Calculated properties

β-silicon nitride (P63/m, hexagonal), diffusion of interstitial potassium, path: the lowest for long-range travel along one line, charge +1 / r2SCAN meta-GGA (remark: not checked against measurements) / lowest principal value of the elastic dipole difference, saddle point minus orientation-averaged ground state (positive = expansive): -0.6 eV / ΔP_2 (ΔP_1 ≤ ΔP_2 ≤ ΔP_3), principal values of the saddle-point elastic dipole minus the orientation-averaged ground-state dipole, positive = expansive: 0.6 eV / max. principal value of the migration dipole tensor, transition state minus orientational average of the ground state (> 0 for expansion): 0.6 eV
3C-SiC (F-43m), P migration by the interstitial mechanism, path: the lowest for long-range travel, charge +1 / HSE06 hybrid DFT (remark: a change of spin could lower the barrier; a rival form or path lies close; not checked against measurements) / lowest principal value of the elastic dipole difference, saddle point minus orientation-averaged ground state (positive = expansive): -19.6 eV / ΔP_2 (ΔP_1 ≤ ΔP_2 ≤ ΔP_3), principal values of the saddle-point elastic dipole minus the orientation-averaged ground-state dipole, positive = expansive: -13.9 eV / max. principal value of the migration dipole tensor, transition state minus orientational average of the ground state (> 0 for expansion): 7.6 eV
zinc-blende indium(III) phosphide, diffusion of interstitial sodium, path: the lowest for long-range travel, charge +1 / HSE06 hybrid DFT (remark: the same calculation in r2SCAN missed its lab check) / lowest principal value of the elastic dipole difference, saddle point minus orientation-averaged ground state (positive = expansive): -3.1 eV / ΔP_2 (ΔP_1 ≤ ΔP_2 ≤ ΔP_3), principal values of the saddle-point elastic dipole minus the orientation-averaged ground-state dipole, positive = expansive: 3.5 eV / max. principal value of the migration dipole tensor, transition state minus orientational average of the ground state (> 0 for expansion): 3.5 eV
diamond-cubic germanium (Fd-3m, cubic), diffusion of interstitial argon, path: the lowest for long-range travel, charge 0 / r2SCAN meta-GGA (remark: this method missed its lab check) / lowest principal value of the elastic dipole difference, saddle point minus orientation-averaged ground state (positive = expansive): -12.2 eV / ΔP_2 (ΔP_1 ≤ ΔP_2 ≤ ΔP_3), principal values of the saddle-point elastic dipole minus the orientation-averaged ground-state dipole, positive = expansive: 7.9 eV / max. principal value of the migration dipole tensor, transition state minus orientational average of the ground state (> 0 for expansion): 7.9 eV
diamond cubic Si (Fd-3m), In migration by the vacancy mechanism, path: the lowest for long-range travel, on Si's site, paired with a vacancy of Si, charge 0 / HSE06 hybrid DFT (remark: the same calculation in r2SCAN missed its lab check) / lowest principal value of the elastic dipole difference, saddle point minus orientation-averaged ground state (positive = expansive): -9.1 eV / ΔP_2 (ΔP_1 ≤ ΔP_2 ≤ ΔP_3), principal values of the saddle-point elastic dipole minus the orientation-averaged ground-state dipole, positive = expansive: -1.3 eV / max. principal value of the migration dipole tensor, transition state minus orientational average of the ground state (> 0 for expansion): 13.1 eV
magnesia (Fm-3m, cubic), diffusion of interstitial indium, path: the lowest for long-range travel, charge +1 / r2SCAN meta-GGA (remark: a rival form or path lies close; not checked against measurements) / lowest principal value of the elastic dipole difference, saddle point minus orientation-averaged ground state (positive = expansive): -11.6 eV / ΔP_2 (ΔP_1 ≤ ΔP_2 ≤ ΔP_3), principal values of the saddle-point elastic dipole minus the orientation-averaged ground-state dipole, positive = expansive: 6.6 eV / max. principal value of the migration dipole tensor, transition state minus orientational average of the ground state (> 0 for expansion): 14.8 eV
rutile germanium oxide (P42/mnm, tetragonal), diffusion of interstitial aluminum, path: the lowest for long-range travel along one line, charge +3 / r2SCAN meta-GGA (remark: not checked against measurements) / lowest principal value of the elastic dipole difference, saddle point minus orientation-averaged ground state (positive = expansive): 2.8 eV / ΔP_2 (ΔP_1 ≤ ΔP_2 ≤ ΔP_3), principal values of the saddle-point elastic dipole minus the orientation-averaged ground-state dipole, positive = expansive: 2.8 eV / max. principal value of the migration dipole tensor, transition state minus orientational average of the ground state (> 0 for expansion): 2.9 eV
θ-tantalum mononitride (P-6m2, hexagonal), diffusion of interstitial carbon, path: the lowest for long-range travel / r2SCAN meta-GGA (remark: a rival form or path lies close; not checked against measurements) / lowest principal value of the elastic dipole difference, saddle point minus orientation-averaged ground state (positive = expansive): -21.1 eV / ΔP_2 (ΔP_1 ≤ ΔP_2 ≤ ΔP_3), principal values of the saddle-point elastic dipole minus the orientation-averaged ground-state dipole, positive = expansive: 1.2 eV / max. principal value of the migration dipole tensor, transition state minus orientational average of the ground state (> 0 for expansion): 10.1 eV
zinc-blende Si0.5Ge0.5 (F-43m, cubic), diffusion of interstitial chromium, an ordered alloy, path: the lowest for long-range travel, charge +1 / r2SCAN meta-GGA (remark: a rival form or path lies close; not checked against measurements) / lowest principal value of the elastic dipole difference, saddle point minus orientation-averaged ground state (positive = expansive): 0.5 eV / ΔP_2 (ΔP_1 ≤ ΔP_2 ≤ ΔP_3), principal values of the saddle-point elastic dipole minus the orientation-averaged ground-state dipole, positive = expansive: 4.1 eV / max. principal value of the migration dipole tensor, transition state minus orientational average of the ground state (> 0 for expansion): 4.1 eV
wurtzite aluminum nitride (P63mc, hexagonal), diffusion of interstitial chromium, path: the lowest for long-range travel within one plane, charge 0 / r2SCAN meta-GGA (remark: a change of spin could lower the barrier; the supercell may bias an open shell's anisotropy; not checked against measurements) / lowest principal value of the elastic dipole difference, saddle point minus orientation-averaged ground state (positive = expansive): 2.5 eV / ΔP_2 (ΔP_1 ≤ ΔP_2 ≤ ΔP_3), principal values of the saddle-point elastic dipole minus the orientation-averaged ground-state dipole, positive = expansive: 6.2 eV / max. principal value of the migration dipole tensor, transition state minus orientational average of the ground state (> 0 for expansion): 25.6 eV
hexagonal La2O3 (P-3m1), P migration by the interstitial mechanism, path: the lowest for long-range travel within one plane, charge -1 / r2SCAN meta-GGA (remark: not checked against measurements) / lowest principal value of the elastic dipole difference, saddle point minus orientation-averaged ground state (positive = expansive): -11.3 eV / ΔP_2 (ΔP_1 ≤ ΔP_2 ≤ ΔP_3), principal values of the saddle-point elastic dipole minus the orientation-averaged ground-state dipole, positive = expansive: -5.9 eV / max. principal value of the migration dipole tensor, transition state minus orientational average of the ground state (> 0 for expansion): 11.2 eV
wurtzite GaN (P63mc), Zr migration by the interstitial mechanism, path: the lowest for long-range travel within one plane, charge +2 / HSE06 hybrid DFT (remark: a rival form or path lies close; not checked against measurements) / lowest principal value of the elastic dipole difference, saddle point minus orientation-averaged ground state (positive = expansive): -5.9 eV / ΔP_2 (ΔP_1 ≤ ΔP_2 ≤ ΔP_3), principal values of the saddle-point elastic dipole minus the orientation-averaged ground-state dipole, positive = expansive: -0.7 eV / max. principal value of the migration dipole tensor, transition state minus orientational average of the ground state (> 0 for expansion): 5.0 eV